DFT results

Crystal, Space group, Theory, Remark, Magnetization M [μB/atom]
Cs2CoI4, Pnma, r2SCAN+rVV10, -, 0.00
ZnFeInO4, R3m, r2SCAN+U, -, 0.00
Ru3Mn2Bi2O13, Cm, DFT-r2SCAN, -, 0.00
NaNbSe2, P63/mmc, HSEsol, -, 0.00
Ni8Mg2LuCa, R3m, DFT-r2SCAN, the magnetic order is undecided, 0.17
Co2Fe10P5, C2/m, DFT-r2SCAN, -, 0.00
Al2Au2Sr, P4/nmm, DFT-PBE, -, 0.00
ReTa, Pm-3m, DFT-PBE, -, 0.00